First-principles data

amorphous SiO2 with 4.1 OH per nm², band of the bend of OH bonded to Si (mixed with the Si-O stretch of OH bonded to Si; the lower in wavenumber of 2 such; one mode per cell) at the reacting site before the step O-SiHCl2* + H2O → O-SiHCl(OH)* + HCl (earlier: SiHCl3 binds at O-H and loses Cl as HCl), 1.5 nm² cell by GGA-PBEsol (remark: not checked against measurements; one small patch, and a learned potential made the glass) → IR intensity per cell with the field normal to the surface 98 km/mol